Simulation summary

| Crystal | Symmetry | Case | Method | Remark | Electron effective mass [m_e] |
|---|---|---|---|---|---|
| Sr2ZnO2I2 | I4/mmm | sheet, 1 layer | rVV10 | - | 0.38 |
| ordered Mg₀.₂₅Cd₀.₂₅Zn₀.₅Se | Cm, #8 | - | hybrid DFT (HSE06) | - | 0.14 |
| Cu₂SiSe₃ | Cmc2₁, #36 | - | DFT-PBEsol | - | 0.08 |
| Ga₂AgLiS₄ | I4̄, #82 | - | DFT-PBEsol | - | 0.22 |
| BiSbSe2Te | R3m | - | rev-vdW-DF2 | - | 0.12 |
| TlRb₂Br₃ | Immm, #71 | - | HSE12 | doubtful | 0.62 |
| AlCsH₂ | Cmcm, #63 | - | DFT-PBEsol | - | 0.29 |
| ordered Ta₀.₇₅Nb₀.₂₅NO | Cm, #8 | - | DFT-PBEsol | doubtful | 0.90 |
| InHg₂RbTe₄ | I222, #23 | - | rev-vdW-DF2 | - | 0.24 |
| Mn2HfWO8 | Cmmm | - | PBEsol+SOC | not the ground state; doubtful: the gap is so narrow that the bands may be inverted | 1.55 |
| ordered NaCdAs₀.₂₅P₀.₇₅ | P4̄3m, #215 | - | hybrid DFT (HSE06) | - | 0.05 |
| RaS₂ | C2/c, #15 | - | hybrid DFT (HSE06) | doubtful | 0.43 |
| Ga₂InTe₃ | Cm, #8 | free-standing 2D crystal, number of layers: 1 | r2SCAN+rVV10 | - | 0.34 |
| ordered GaSe₀.₅S₀.₅ | Pm, #6 | free-standing 2D crystal, N = 2 layers | PBEsol+D3(BJ) | - | 0.20 |
| CaCdPH | P63mc | - | r2SCAN+D3(BJ)-ATM | - | 0.47 |
| ordered Sn₀.₇₅Si₀.₂₅O₂ | P4̄m2, #115 | - | hybrid DFT (HSE06) | - | 0.40 |
| In5Ga3Te4Se4 | Cm | sheet, 1 layer | HSE06+D3(BJ) | - | 0.30 |
| CdBr₂ | R3̄m, #166 | free-standing 2D crystal, number of layers: 1 | HSE06+D3 | - | 0.36 |
| ordered W₀.₂Mo₀.₈S₂ | Cm, #8 | free-standing 2D crystal, number of layers: 1 | HSE06+D3(BJ) | - | 0.37 |
| NaLiMgTe2 | Cm | - | hybrid DFT (HSE06) | - | 0.20 |
| AlCdCuS₃ | Cm, #8 | - | HISS | - | 0.24 |
| Cd₅MgS₂Se₄ | Cm, #8 | - | DFT (r2SCAN) | - | 0.14 |
| CsBr₂F | P4/mmm, #123 | - | DFT-PBEsol | - | 0.35 |
| ordered Mg₀.₂Zn₀.₈Se₀.₈Te₀.₂ | Imm2, #44 | - | r2SCAN+D4 | - | 0.14 |
| BiGaPt₂ZrHf | I4̄, #82 | - | DFT-PBEsol | - | 0.75 |
| chalcopyrite CdSiAs₂ | - | - | DFT-PBEsol | - | 0.05 |
| InGaS3 | Cmc21 | sheet, 2 layers | LAK | - | 0.35 |
| SnGeSTe | Pm | sheet, 1 layer | rVV10 | - | 0.17 |
| Ba2SrSTeSe | Pm | - | DFT-PBEsol | doubtful | 0.38 |
| IrAsTe | Pmn2₁, #31 | - | DFT (r2SCAN) | doubtful: the gap is so narrow that the bands may be inverted | 0.39 |
| Zr3Ni4BiAsSb2 | I222 | - | DFT (r2SCAN) | - | 0.46 |
| TeSe₂ | C2, #5 | free-standing 2D crystal, N = 3 layers | DFT (LDA) | - | 0.61 |